Computed values

amorphous 5:1:6 indium-gallium-zinc oxide, O atom (bonded to 1 In, 1 Ga and 2 Zn; 2.79 Å from the defect) at an O vacancy holding two H (charge 0; as two H on metals; the missing O was bonded to 3 In; nearest metals In at 2.0 Å, In at 2.4 Å, In at 2.5 Å, In at 2.6 Å and In at 3.1 Å) by r2SCAN (remark: such values missed their lab check; a learned potential made the glass; includes a lasting rearrangement of the glass) -> quadrupole coupling C_Q of ¹⁷O -2.92 MHz, field-gradient asymmetry η 0.11
RuH(PF<sub>3</sub>)<sub>3</sub>/RuSi(110) (CsCl-type, Ru/Si-terminated) by rev-vdW-DF2 -> net Bader charge on the adsorbate -0.41 e, work function change on adsorption (one adsorbate per 1.7 nm²) 0.16 eV, highest harmonic wavenumber of the adsorbate 1310 cm-1
IrCp(CO)2 adsorbed on Al/Ir-terminated IrAl(110) by RPBE//rev-vdW-DF2 (remark: the same calculation in rev-vdW-DF2 missed its lab check) -> adsorption energy (negative if bound) -1.23 eV, formation energy (against Ir(s), CH4(g), H2O(g) and H2(g)) 9.47 eV
CH<sub>3</sub>CH(CH)CH<sub>3</sub> on Al/Ni-terminated NiAl(110) by rev-vdW-DF2 -> shortest bond from adsorbate C to surface Ni 2.00 Å, shortest bond from adsorbate C to surface Al 2.02 Å, shortest bond from adsorbate H to surface Ni 1.75 Å, C-H bond length within the adsorbate 1.16 Å, longest C-C bond length within the adsorbate 1.54 Å